formula; space group; functional; result
BaCu; P63/mmc; r²SCAN; "product λ⟨ω²⟩ of EPC constant and mean square phonon frequency 19.8 meV²; ω_log (r2SCAN) 8.5 meV"
ScNi2Ge; P63/mmc; r²SCAN; "product λ⟨ω²⟩ of EPC constant and mean square phonon frequency 129 meV²; ω_log (r2SCAN) 18.8 meV"
Th2Pt3Al5; #36; r²SCAN; "product λ⟨ω²⟩ of EPC constant and mean square phonon frequency 115 meV²; ω_log (r2SCAN) 12.3 meV"
Ba7Pd5; C2/m; r²SCAN; "product λ⟨ω²⟩ of EPC constant and mean square phonon frequency 11.3 meV²; r2SCAN logarithmically averaged phonon energy ħω_log, with the spin-orbit coupling correction if any 5.3 meV"
Ti2Ge3Si; C2221; r²SCAN; "product λ⟨ω²⟩ of EPC constant and mean square phonon frequency 202 meV²; r2SCAN logarithmically averaged phonon energy ħω_log, with the spin-orbit coupling correction if any 22.4 meV"
ScPt7Ge2; #139; r²SCAN; "product λ⟨ω²⟩ of EPC constant and mean square phonon frequency 41.6 meV²; ω_log (r2SCAN) 12.0 meV"
Na2Sn; #63; Eliashberg theory (on r2SCAN's linear response, with PBEsol's spin-orbit correction); "product λ⟨ω²⟩ of EPC constant and mean square phonon frequency 52.2 meV²; r2SCAN logarithmically averaged phonon energy ħω_log, with the spin-orbit coupling correction if any 8.6 meV"
AuSbAs; #198; Eliashberg theory (on r2SCAN's linear response, with PBEsol's spin-orbit correction); "product λ⟨ω²⟩ of EPC constant and mean square phonon frequency 79.4 meV²; r2SCAN logarithmically averaged phonon energy ħω_log, with the spin-orbit coupling correction if any 10.2 meV"
Ta5W11; Pm; r²SCAN; "product λ⟨ω²⟩ of EPC constant and mean square phonon frequency 71.5 meV²; ω_log (r2SCAN) 18.1 meV"
L12 titanium trialuminide; #221; r²SCAN; "product λ⟨ω²⟩ of EPC constant and mean square phonon frequency 323 meV²; r2SCAN logarithmically averaged phonon energy ħω_log, with the spin-orbit coupling correction if any 28.7 meV"
MgAg2Cd; #225; r²SCAN; "product λ⟨ω²⟩ of EPC constant and mean square phonon frequency 56 meV²; r2SCAN logarithmically averaged phonon energy ħω_log, with the spin-orbit coupling correction if any 9.3 meV"